Computed values

According to r2SCAN meta-GGA, Au5 Sn1 Sr6 (space group No. 71) has a Fermi-level density of states g(E<sub>F</sub>) in the presence of SOC of 0.62 per eV per atom.
According to r2SCAN+rVV10, KFeUSe3 (space group Cmcm) has a Fermi-level density of states g(E<sub>F</sub>) in the presence of SOC of 0.32 per eV per atom.
At the r2SCAN meta-GGA level, Bi1 Mg2 Pd5 (space group No. 139) shows a Fermi-level density of states g(E<sub>F</sub>) in the presence of SOC of 0.34 per eV per atom.
According to r2SCAN meta-GGA, Ni3AuAl2 (space group P4/mmm) has a Fermi-level density of states g(E<sub>F</sub>) in the presence of SOC of 0.48 per eV per atom.
According to r2SCAN meta-GGA, Lu1 Pu1 Se2 (space group No. 166) has a Fermi-level density of states g(E<sub>F</sub>) in the presence of SOC of 0.93 per eV per atom.
At the r2SCAN meta-GGA level, Al2 Au1 Co1 Ir2 Ti2 (space group No. 115) shows a Fermi-level density of states g(E<sub>F</sub>) in the presence of SOC of 0.51 per eV per atom.
At the r2SCAN+rVV10 level, La1 Pd1 Sb3 (space group No. 57) shows a Fermi-level density of states g(E<sub>F</sub>) in the presence of SOC of 0.24 per eV per atom.
At the r2SCAN meta-GGA level, Al1 B4 Hf1 (space group No. 71) shows a Fermi-level density of states g(E<sub>F</sub>) in the presence of SOC of 0.16 per eV per atom and a cohesive energy per atom with spin-orbit coupling (SOC) of 6.20 eV atom⁻¹.
According to r2SCAN meta-GGA, Bi1 C4 Ti8 (space group No. 12) has a Fermi-level density of states g(E<sub>F</sub>) in the presence of SOC of 0.51 per eV per atom.
At the r2SCAN meta-GGA level, Ta2NiRh (space group P4mm) shows a Fermi-level density of states g(E<sub>F</sub>) in the presence of SOC of 0.47 per eV per atom and a cohesive energy per atom with spin-orbit coupling (SOC) of 6.60 eV atom⁻¹.
At the r2SCAN meta-GGA level, In3 Ir2 Y1 Zr2 (space group No. 38) shows a Fermi-level density of states g(E<sub>F</sub>) in the presence of SOC of 0.54 per eV per atom.
At the r2SCAN meta-GGA level, Cu3 Hf3 Ti2 (space group No. 71) shows a Fermi-level density of states g(E<sub>F</sub>) in the presence of SOC of 0.95 per eV per atom and a cohesive energy per atom with spin-orbit coupling (SOC) of 4.94 eV atom⁻¹.
At the r2SCAN meta-GGA level, Mn2 Pt8 Zn1 (space group No. 12) shows a Fermi-level density of states g(E<sub>F</sub>) in the presence of SOC of 0.68 per eV per atom and a cohesive energy per atom with spin-orbit coupling (SOC) of 4.87 eV atom⁻¹.
According to r2SCAN meta-GGA, U3Pt3Sn4 (space group I-43d) has a Fermi-level density of states g(E<sub>F</sub>) in the presence of SOC of 1.01 per eV per atom.
According to r2SCAN meta-GGA, S1 Sn1 Th1 (space group No. 129) has a Fermi-level density of states g(E<sub>F</sub>) in the presence of SOC of 0.34 per eV per atom.
At the r2SCAN meta-GGA level, Mg4 Pd5 Sn1 (space group No. 123) shows a Fermi-level density of states g(E<sub>F</sub>) in the presence of SOC of 0.36 per eV per atom.